Cu2PtGa (P21/m, #11) | r2SCAN | optical reflectivity R at 450 nm: 51 % | optical reflectivity R at 550 nm: 59 % | optical reflectivity R at 633 nm: 62 % | optical reflectivity R at 650 nm: 63 %
Y6PtAg5 (Cmmm) | r2SCAN | optical reflectivity R at 450 nm: 33 % | optical reflectivity R at 550 nm: 40 % | optical reflectivity R at 633 nm: 52 % | optical reflectivity R at 650 nm: 55 %
SmCH (C2/m) | r2SCAN | optical reflectivity R at 450 nm: 44 % | optical reflectivity R at 550 nm: 49 % | optical reflectivity R at 633 nm: 49 % | optical reflectivity R at 650 nm: 49 %
TiMo2Sn (Ama2, #40) | r2SCAN | optical reflectivity R at 450 nm: 59 % | optical reflectivity R at 550 nm: 57 % | optical reflectivity R at 633 nm: 58 % | optical reflectivity R at 650 nm: 58 %
BaScIn2 (P4/mmm, #123) | r2SCAN | optical reflectivity R at 450 nm: 47 % | optical reflectivity R at 550 nm: 56 % | optical reflectivity R at 633 nm: 59 % | optical reflectivity R at 650 nm: 60 %
Sc3Pt2Si4 (C2/m, #12) | r2SCAN | optical reflectivity R at 450 nm: 47 % | optical reflectivity R at 550 nm: 52 % | optical reflectivity R at 633 nm: 55 % | optical reflectivity R at 650 nm: 55 %
Sr3Nb2O7 (I4/mmm) | r2SCAN | optical reflectivity R at 450 nm: 4 % | optical reflectivity R at 550 nm: 3 % | optical reflectivity R at 633 nm: 32 % | optical reflectivity R at 650 nm: 49 %
Th2PbC (R-3m, #166) | r2SCAN | optical reflectivity R at 450 nm: 45 % | optical reflectivity R at 550 nm: 51 % | optical reflectivity R at 633 nm: 54 % | optical reflectivity R at 650 nm: 54 %
Y3ZnAl2 (P4/mmm, #123) | r2SCAN | optical reflectivity R at 450 nm: 57 % | optical reflectivity R at 550 nm: 59 % | optical reflectivity R at 633 nm: 59 % | optical reflectivity R at 650 nm: 59 %
ordered Ta0.5Nb0.5Al3 (P4/mmm, #123) | r2SCAN | optical reflectivity R at 450 nm: 55 % | optical reflectivity R at 550 nm: 52 % | optical reflectivity R at 633 nm: 55 % | optical reflectivity R at 650 nm: 55 %
Ag3In3Ga8 (Immm) | r2SCAN | optical reflectivity R at 450 nm: 81 % | optical reflectivity R at 550 nm: 81 % | optical reflectivity R at 633 nm: 81 % | optical reflectivity R at 650 nm: 81 %
LaSc2Pd9 (P4/mmm, #123) | r2SCAN | optical reflectivity R at 450 nm: 61 % | optical reflectivity R at 550 nm: 57 % | optical reflectivity R at 633 nm: 51 % | optical reflectivity R at 650 nm: 50 %